Computed values

Q: What does GGA-PBEsol give for Cd substituting for Zn in cubic ZnCuAs (space group F-43m) (1 in 8)?
A: The substitution energy E<sub>sub</sub> is 0.32 eV.

Q: What does GGA-PBEsol give for As substituting for Sb (site 2 of 5) in monoclinic BeSb<sub>2</sub> (space group C2/c) (1 in 32)?
A: The substitution energy E<sub>sub</sub> is -0.18 eV.